At the MS0 level, AlGa₄InSb₆ (space group Pmm2) (remark: doubtful: the gap is so narrow that the bands may be inverted) shows a mean electron effective mass of 0.02 m_e. According to SevenNet-0 (machine-learned potential), BaSbH (space group P1) (-3% biaxial strain in the (010) plane) has a volume of 29 Å³/atom. At the PBEsol+SOC level, AlCu₃Ru (space group I4mm) (in the CoCu₃Al lattice) shows a computed band gap of 0.0 eV. At the HSE06@PBE level, AlInS₃ (space group R3c) shows a computed smallest direct gap of 2.764 eV. At the r2SCAN level, AuSr₂LiO₄ (space group P4/mmm) (-1% (001) biaxial strain) (remark: doubtful: two programs disagree under PBEsol) shows a mean electron effective mass of 1.11 m_e. At the r²SCAN+SOC level, ScZr2Cu3Al3 (space group Amm2) shows a density of states within about 0.2 eV of the Fermi level of 0.510 states/eV per atom. According to LAK, Al₄N₂PSb (space group Amm2) has a computed band gap of 0.0 eV. According to r2SCAN, Zn₄S₂SeTe (space group P3m1) (-1% strain applied along the [0001] axis) has a lattice constant a of 3.994 Å, a lattice constant c of 25.92 Å, a density of 4.936 g/cm³, a mean distance to the nearest neighbour of 2.388 Å, a shortest distance from S to its first shell of neighbours of 2.312 Å and a longest distance from S to its first shell of neighbours of 2.403 Å. According to LDA, Tl₃Cs₂I₂Br₃ (space group C2/m) has a volume of 39 Å³/atom. At the SevenNet-l3i5 (machine-learned potential) level, CrTiMo₂N₄ (space group Imma) shows a bulk modulus of 276 GPa. At the HSE06 level, HgZn4S3Se2 (space group Imm2) (+2.4% biaxial strain in the (100) plane) shows a volume of 23 Å³/atom. According to r2SCAN, Pt₄Fe₂MoCu (space group P4/mmm) (+1.5% biaxial strain parallel to (001), zero out-of-plane strain) has a computed band gap of 0.0 eV. At the MACE-MPA-0 (machine-learned potential) level, NbZr₂CrN₄ (space group C2/m) shows a lowest optical phonon at the zone centre (negative if imaginary) of 104.2 cm⁻¹. At the PBEsol level, AlAgRu₃Mo₃ (space group Pmm2) shows a formation energy of 0.2 eV/atom. According to r²SCAN+D3(BJ), CdVBr₄ (space group C2/m) (120° magnetic spiral) has a largest spin moment on one atom of 2.554 μB and an energy relative to the parallel start of -1.351 meV per V atom. According to LDA, InGa2N2Sb (space group P3m1) has a density of states within about 0.2 eV of the Fermi level of 0.191 states/eV per atom.